With r²SCAN, we obtain for the lanthanum manganese platinum oxide La2MnPtO6 (R-3) an atomic volume of 12.7 Å³ per atom.